Calculated properties

Calculations on Sr3LaCu4O8 (Pmc21) with r2SCAN+U yield a La 5d electron count per atom (filled states) of 1.2, a VBM-referenced center of mass of the occupied La 5d partial DOS of -3.22 eV, a La 4f electron count per atom (filled states) of 0.2, a VBM-referenced center of mass of the occupied La 4f partial DOS of -2.26 eV, a Cu 3d electron count per atom (filled states) of 9.3 and a VBM-referenced center of mass of the occupied Cu 3d partial DOS of -3.56 eV.
Calculations on Ca3Cu8Ag (R3m) with r2SCAN yield a Cu 3d electron count per atom (filled states) of 9.8, a mean energy of the filled copper 3d states measured from the Fermi level of -3.12 eV, an Ag 4d electron count per atom (filled states) of 9.9 and a mean energy of the filled silver 4d states measured from the Fermi level of -5.00 eV.
With r2SCAN, we obtain for ZrAuZn11 (C2/m) a Zr 4d electron count per atom (filled states) of 3.8, a mean energy of the filled zirconium 4d states measured from the Fermi level of -1.83 eV, an Au 5d electron count per atom (filled states) of 9.7, a mean energy of the filled gold 5d states measured from the Fermi level of -5.72 eV, a Zn 3d electron count per atom (filled states) of 10 and a mean energy of the filled zinc 3d states measured from the Fermi level of -7.86 eV.
With r2SCAN+rVV10, we obtain for Cs2Pd3Te4 (Fmmm) a Cs 5p electron count per atom (filled states) of 6.0, a VBM-referenced center of mass of the occupied Cs 5p partial DOS of -9.11 eV, a Pd 4d electron count per atom (filled states) of 9.3, a VBM-referenced center of mass of the occupied Pd 4d partial DOS of -2.74 eV, a Te 5s electron count per atom (filled states) of 1.8 and a VBM-referenced center of mass of the occupied Te 5s partial DOS of -11.29 eV.
With r2SCAN, we obtain for LaPd8Bi2 (Immm) a Bi 6s electron count per atom (filled states) of 1.8, a mean energy of the filled bismuth 6s states measured from the Fermi level of -11.17 eV, a Bi 6p electron count per atom (filled states) of 3.1 and a mean energy of the filled bismuth 6p states measured from the Fermi level of -4.03 eV.
With r2SCAN, we obtain for VFe3As4 (Pm) a V 3d electron count per atom (filled states) of 4.0, a mean energy of the filled vanadium 3d states measured from the Fermi level of -2.01 eV, a Fe 3d electron count per atom (filled states) of 6.8, a mean energy of the filled iron 3d states measured from the Fermi level of -2.58 eV, an As 4s electron count per atom (filled states) of 1.7 and a mean energy of the filled arsenic 4s states measured from the Fermi level of -11.88 eV.
Calculations on LaPdZn (P-62m) with r2SCAN yield a Zn 3d electron count per atom (filled states) of 10 and a mean energy of the filled zinc 3d states measured from the Fermi level of -7.22 eV.
Calculations on FeCoPdPt (I-4m2) with r2SCAN yield a Pt 5d electron count per atom (filled states) of 9.1 and a mean energy of the filled platinum 5d states measured from the Fermi level of -3.68 eV.
Calculations on WFeRhPt (I-4m2) with r2SCAN yield a Pt 5d electron count per atom (filled states) of 8.8 and a mean energy of the filled platinum 5d states measured from the Fermi level of -4.61 eV.
Calculations on Y3IrPd2 (Cmmm) with r2SCAN yield an Y 4d electron count per atom (filled states) of 2.0, a mean energy of the filled yttrium 4d states measured from the Fermi level of -2.67 eV, an Ir 5d electron count per atom (filled states) of 8.1, a mean energy of the filled iridium 5d states measured from the Fermi level of -2.62 eV, a Pd 4d electron count per atom (filled states) of 9.3 and a mean energy of the filled palladium 4d states measured from the Fermi level of -3.39 eV.
Calculations on CuMn3Sn2S8 (R3m) with r2SCAN yield a Cu 3d electron count per atom (filled states) of 9.7, a mean energy of the filled copper 3d states measured from the Fermi level of -2.15 eV, a Mn 3d electron count per atom (filled states) of 5.3, a mean energy of the filled manganese 3d states measured from the Fermi level of -3.24 eV, a Sn 5s electron count per atom (filled states) of 1.2 and a mean energy of the filled tin 5s states measured from the Fermi level of -9.03 eV.
Calculations on Sr2MgIn7 (P-4m2) with r2SCAN yield an In 5s electron count per atom (filled states) of 1.1, a mean energy of the filled indium 5s states measured from the Fermi level of -6.01 eV, an In 5p electron count per atom (filled states) of 2.5 and a mean energy of the filled indium 5p states measured from the Fermi level of -2.88 eV.
Calculations on Ti2IrPdCu2Ga2 (P-4m2) with r2SCAN yield a Cu 3d electron count per atom (filled states) of 9.7, a mean energy of the filled copper 3d states measured from the Fermi level of -3.42 eV, a Ga 4s electron count per atom (filled states) of 1.2, a mean energy of the filled gallium 4s states measured from the Fermi level of -7.52 eV, a Ga 4p electron count per atom (filled states) of 2.7 and a mean energy of the filled gallium 4p states measured from the Fermi level of -3.64 eV.
Calculations on Y2Re3Al (P63/mmc) with r2SCAN yield an Y 4d electron count per atom (filled states) of 2.2, a mean energy of the filled yttrium 4d states measured from the Fermi level of -2.12 eV, a Re 5d electron count per atom (filled states) of 6.0, a mean energy of the filled rhenium 5d states measured from the Fermi level of -2.49 eV, an Al 3p electron count per atom (filled states) of 2.3 and a mean energy of the filled aluminum 3p states measured from the Fermi level of -3.03 eV.
With r2SCAN+rVV10, we obtain for C15H12ClN3O (P-1) a C 2p electron count per atom (filled states) of 2.8, a VBM-referenced center of mass of the occupied C 2p partial DOS of -4.68 eV, a H 1s electron count per atom (filled states) of 0.7, a VBM-referenced center of mass of the occupied H 1s partial DOS of -5.40 eV, an O 2p electron count per atom (filled states) of 4.6 and a VBM-referenced center of mass of the occupied O 2p partial DOS of -3.15 eV.
With r2SCAN, we obtain for La11Ni4In9 (Cmmm) an In 5s electron count per atom (filled states) of 1.2, a mean energy of the filled indium 5s states measured from the Fermi level of -5.46 eV, an In 5p electron count per atom (filled states) of 2.0 and a mean energy of the filled indium 5p states measured from the Fermi level of -1.63 eV.
With r2SCAN, we obtain for Sr3AlTi2O9 (P-3m1) an Al 3p electron count per atom (filled states) of 0.6, a mean energy of the filled aluminum 3p states measured from the Fermi level of -3.79 eV, a Ti 3d electron count per atom (filled states) of 2.0, a mean energy of the filled titanium 3d states measured from the Fermi level of -3.18 eV, an O 2p electron count per atom (filled states) of 5.1 and a mean energy of the filled oxygen 2p states measured from the Fermi level of -2.14 eV.
With r2SCAN, we obtain for ZrTiPdAu (P4mm) an Au 5d electron count per atom (filled states) of 9.6 and a mean energy of the filled gold 5d states measured from the Fermi level of -5.11 eV.
With r2SCAN, we obtain for Hf3Ti2Bi4 (C2/m) a Hf 5d electron count per atom (filled states) of 3.1, a mean energy of the filled hafnium 5d states measured from the Fermi level of -2.17 eV, a Ti 3d electron count per atom (filled states) of 2.9, a mean energy of the filled titanium 3d states measured from the Fermi level of -1.47 eV, a Bi 6s electron count per atom (filled states) of 1.6 and a mean energy of the filled bismuth 6s states measured from the Fermi level of -11.58 eV.
Calculations on Fr2Pd3Po4 (Fmmm) with r2SCAN+rVV10 yield a Pd 4d electron count per atom (filled states) of 9.2, a VBM-referenced center of mass of the occupied Pd 4d partial DOS of -2.66 eV, a Po 6p electron count per atom (filled states) of 4.4 and a VBM-referenced center of mass of the occupied Po 6p partial DOS of -2.64 eV.
Calculations on Y2Zr4Ga3C3 (C2/c) with r2SCAN yield an Y 4d electron count per atom (filled states) of 1.9, a Zr 4d electron count per atom (filled states) of 2.9, a Ga 4s electron count per atom (filled states) of 1.2, a mean energy of the filled gallium 4s states measured from the Fermi level of -6.15 eV, a Ga 4p electron count per atom (filled states) of 2.3 and a mean energy of the filled gallium 4p states measured from the Fermi level of -2.22 eV.
Calculations on C14H14ClNO4 (Cc) with r2SCAN+rVV10 yield a C 2p electron count per atom (filled states) of 2.6, a VBM-referenced center of mass of the occupied C 2p partial DOS of -5.40 eV, a H 1s electron count per atom (filled states) of 0.7, a VBM-referenced center of mass of the occupied H 1s partial DOS of -5.89 eV, an O 2p electron count per atom (filled states) of 4.3 and a VBM-referenced center of mass of the occupied O 2p partial DOS of -4.41 eV.
Calculations on silica (P1) with r2SCAN yield a Si 3p electron count per atom (filled states) of 0.9, a VBM-referenced center of mass of the occupied Si 3p partial DOS of -4.56 eV, an O 2p electron count per atom (filled states) of 5.2 and a VBM-referenced center of mass of the occupied O 2p partial DOS of -2.68 eV.
Calculations on C6H13N3O2S (P-1) with r2SCAN+rVV10 yield a N 2p electron count per atom (filled states) of 3.7, a VBM-referenced center of mass of the occupied N 2p partial DOS of -4.55 eV, a S 3p electron count per atom (filled states) of 2.6 and a VBM-referenced center of mass of the occupied S 3p partial DOS of -4.42 eV.